CuAl3P2Se2 (P-4m2) was studied in DFT-r2SCAN, where its average electron effective mass equals 0.41 m0.
Within DFT-PBEsol, SrLa2HfO6 (R3, rhombohedral) is found to have an average electron effective mass of 0.57 m0.
Within WC, Cs3Ga3Sb2AsH3 (R3, rhombohedral) is found to have an average electron effective mass of 0.06 m0.
Sc2InAl3N6 (P-3m1, trigonal) was studied in DFT-r2SCAN, where its average electron effective mass equals 0.51 m0.
Within DFT (LDA), In4AlSbP4 (Imm2, orthorhombic) is found to have an average electron effective mass of 0.06 m0.
Within AK13, CrAlF6 (R-3) is found to have an average electron effective mass of 3.01 m0.
Mg2PAt (I-42d) was studied in TASK, where its average electron effective mass equals 0.22 m0.
Within DFT-PBEsol, Cs2Cd2F4BrCl (I4mm) is found to have an average electron effective mass of 0.42 m0.
Sn2Ge3Si3 (Amm2, orthorhombic) was studied in HISS, where its average electron effective mass equals 0.12 m0.
KH4WNS4 (I-4, tetragonal) was studied in DFT (LDA), where its average electron effective mass equals 0.89 m0.
Pb2Mg2S3Se (Pmm2, orthorhombic) was studied in DFT-r2SCAN, where its average electron effective mass equals 0.47 m0.
Al6PAs4Sb (P3m1, trigonal) was studied in DFT-PBEsol (remark: doubtful), where its average electron effective mass equals 0.39 m0.
Within DFT-PBEsol, Ba2AgSb (R3m) is found to have an average electron effective mass of 0.39 m0.
Within SCAN, CaAgSI (R-3m, rhombohedral) is found to have an average electron effective mass of 0.41 m0.
Within DFT-PBEsol, Rb3NaI4 (Cmmm, orthorhombic) is found to have an average electron effective mass of 0.32 m0.
CsK3S2 (P-4m2, tetragonal) was studied in GAM, where its average electron effective mass equals 0.36 m0.
Within DFT-HSE06, Ag2ScBO4 (I-4, tetragonal) is found to have an average electron effective mass of 0.47 m0.
Sr2LaBiO6 (R-3, rhombohedral) was studied in HISS, where its average electron effective mass equals 0.62 m0.
Ca4Ga6O13 (I-43m) was studied in DFT-PBEsol, where its average electron effective mass equals 0.42 m0.
Within r²SCAN+rVV10, AgBO2 (C2/m) is found to have an average electron effective mass of 0.69 m0.
Within DFT-PBEsol, Ag3CuS2 (R-3m, rhombohedral) is found to have an average electron effective mass of 0.40 m0.
Within r²SCAN+SOC, K2MoF5 (P4/mmm, tetragonal) (remark: not the ground state; doubtful) is found to have an average electron effective mass of 0.96 m0.
Mg4ZnS5 (I4/m, tetragonal) was studied in DFT-HSE06, where its average electron effective mass equals 0.38 m0.
Ba4Tl3InBiAs3 (Cm, monoclinic) was studied in DFT-r2SCAN (remark: doubtful), where its average electron effective mass equals 0.67 m0.